Simulation summary

Calculations on CrFeN₂ [P3m1] with RPBE yield a density of electronic states g(E) within roughly 0.4 eV on either side of the Fermi level of 0.693 states/eV per atom, a spin polarization around the Fermi energy of 3.26 % and a largest local spin magnetic moment μ_spin of 1.860 μ_B.
Calculations on a neutral hydrogen interstitial in spinel CdGa₂O₄ (supercell size: 28 atoms, reference: pure elements) with DFT (r2SCAN) yield a formation enthalpy of 1.86 eV.
With SCAN, we obtain for the (001) surface of alpha-PbO2-type GeO₂ (9.6-Å-thick slab) an electron affinity (EA) of 5.11 eV.
Calculations on sulfur incorporated on the nitrogen sublattice in sinoite (Si₂N₂O) (1 out of 12) with DFT (PBE) yield an a of 9.194 Å, a b lattice parameter of 5.530 Å, a unit-cell parameter c of 4.934 Å, an average of the 3 shortest interatomic distances from the doping site of 2.237 Å and a change in cell volume per atom of 2.763 %.
With r²SCAN+rVV10, we obtain for the neutral lutetium self-interstitial in fluorite-type LuH₂ [Fm3̄m] (24-atom supercell) (remark: doubtful) a density of electronic states g(E) within roughly 0.4 eV on either side of the Fermi level of 0.297 states/eV per atom.
Calculations on germanium incorporated on the thallium sublattice in TlBi₂ [P6/mmm] (1 out of 12) with DFT (PBE) yield a substitutional energy of 1.00 eV.
With DFT (PBE), we obtain for Cd₃CoSe₂S₂ [Amm2] a V/N of 25.7 Å³/atom.
Calculations on the (110) surface of B2 CoAl [Pm3̄m] (6.0-Å-thick slab) with DFT (PBE) yield a surface energy σ of 2.18 J m-2.
Calculations on Cs₂Ga₂Cl₃F₃ [R3m] with DFT (PBE) yield a formation energy of -1.98 eV atom⁻¹.
With DFT (LDA), we obtain for oxygen incorporated on the nitrogen sublattice (next to 3 Ge) in Ge₃Si₃N₈ [P6̄] (1 out of 16) (remark: doubtful) a net spin magnetisation per cell of 0.000 μ_B and a largest local spin magnetic moment μ_spin of 0.000 μ_B.
Calculations on a neutral silicon-on-titanium antisite defect (next to 3 Ge and 7 Si) in Ti₂GeSi₃ [C2] (36-atom supercell) with DFT (PBEsol) yield an average outward displacement of the defect's nearest neighbors of 0.047 Å and a greatest distance moved by any host atom of 0.206 Å.
In experiments on AlP (F-43m), the band gap is 2.43 eV (zincblende, 300 K, indirect). Calculations on zinc blende AlP with GW (G0W0 from PBE) yield a calculated E_gap of 2.29 eV.